* InF3(01-12) facet, reaction In(CH3CN)* + CH3CN(g) → In(CH3CN)2* at a top In atom (originally bonded to 6 F), 1.17 nm^2 surface supercell: r2SCAN+rVV10 (remark: not checked against measurements; a state may be metastable) reaction energy of the ligand's uptake -0.07 eV
* CuCl(110), reaction Cu* + CH3CN(g) → Cu(CH3CN)* at a top Cu atom (originally bonded to 3 Cl), 1.60 nm² cell: ωB97M-V//r2SCAN+rVV10 (remark: not checked against measurements; the whole slab distorted, so it may not be the real surface) reaction energy of the ligand's uptake -0.76 eV
* CaF2(111) facet, reaction Ca* + F* + HCOOH(g) → Ca(HCOO)* + HF(g) at a top Ca atom (originally bonded to 7 F), 1.52 nm^2 surface supercell: RPBE//r2SCAN+rVV10 (remark: not checked against measurements) reaction energy of the ligand's uptake 0.43 eV
* GaN(0001) with 75 % Cl coverage relative to top-layer Ga, reaction Ga(dmae)* + Cl* + Hdmae(g) → Ga(dmae)2* + HCl(g) (dmae = 2-dimethylaminoethoxide) at a top Ga atom (originally bonded to 3 N and 2 Cl), 1.05 nm^2 surface supercell: r2SCAN+rVV10 (remark: not checked against measurements; a state may be metastable; crowded by its periodic images; the polar slab has an unscreened field) reaction energy of the ligand's uptake 0.44 eV
* pristine monoclinic ZrO2(-111), reaction Zr(tfac)2* + Htfac(g) → Zr(tfac)3* + H* (on O) (tfac = trifluoroacetylacetonate) at a top Zr atom (originally bonded to 6 O), 1.33 nm^2 surface supercell: rev-vdW-DF2//r2SCAN+rVV10 (remark: not checked against measurements; a state may be metastable; crowded by its periodic images; the last uptake includes an O atom's return to its site) reaction energy of the ligand's uptake -0.16 eV
* MgF2(110) facet, reaction Mg(C2H5)* + F* + Zn(C2H5)2(g) → Mg(C2H5)2* + ZnF(C2H5)(g) at a top Mg atom (originally bonded to 5 F), 1.58 nm^2 surface supercell: HSE06-D3(BJ)//r2SCAN+rVV10 (remark: not checked against measurements) reaction energy of the ligand's uptake 2.47 eV
* SnO2(110) (rutile, fluorinated, F coverage 9.3 nm⁻²), reaction Sn(tfac)3* + F* + Htfac(g) → Sn(tfac)4* + HF(g) (tfac = trifluoroacetylacetonate) at a top Sn atom (originally bonded to 5 O and 1 F), 1.29 nm^2 surface supercell: r2SCAN+rVV10 (remark: not checked against measurements; a state may be metastable; crowded by its periodic images; sensitive to the slab's thickness; the last uptake includes an O atom's return to its site) reaction energy of the ligand's uptake 1.28 eV
* clean CoO(100), reaction Co(CF3COO)* + CF3COOH(g) → Co(CF3COO)2* + H* (on O) at a top Co atom (originally bonded to 5 O), 1.42 nm^2 surface supercell: RPBE//r2SCAN+rVV10 (remark: not checked against measurements; includes a rearrangement of the surface; its electronic state is in doubt) reaction energy of the ligand's uptake -0.97 eV
* (10-14) surface of CoCl2 with one extra CoCl2 unit, reaction Co(PEt3)* + PEt3(g) → Co(PEt3)2* at the added Co atom (originally bonded to 4 Cl), 1.49 nm^2 surface supercell: RPBE//r2SCAN+rVV10 (remark: not checked against measurements; another spin state is close in energy; its electronic state is in doubt) reaction energy of the ligand's uptake -0.20 eV
* α-AlF3(01-12) plus one AlF3 unit, reaction Al* + F* + Hacnac(g) → Al(acnac)* + HF(g) (acnac = 4-iminopent-2-en-2-olate) at the added Al atom (originally bonded to 5 F), 1.92 nm^2 surface supercell: rev-vdW-DF2//r2SCAN+rVV10 (remark: not checked against measurements; a state may be metastable) reaction energy of the ligand's uptake -0.47 eV
* GaF3(01-12) at its fivefold site, reaction Ga* + DME(g) → Ga(DME)* (DME = 1,2-dimethoxyethane) at a top Ga atom (originally bonded to 5 F), 2.01 nm² cell: r2SCAN+rVV10 (remark: not checked against measurements) reaction energy of the ligand's uptake -2.13 eV
* beta-PbF2 (111), reaction Pb* + F* + SiH4(g) → PbH* + SiH3F(g) at a top Pb atom (originally bonded to 7 F), 1.35 nm^2 surface supercell: RPBE//r2SCAN+rVV10 (remark: not checked against measurements; may include a rearrangement of the surface) reaction energy of the ligand's uptake 1.63 eV